Q: What does DFT-PBEsol give for BaCaCo5Ge4 (Cm)?
A: The average distance d_avg from Ba to the 11 nearest atoms is 3.313 Å and the average distance d_avg from Ca to the 11 nearest atoms is 3.196 Å.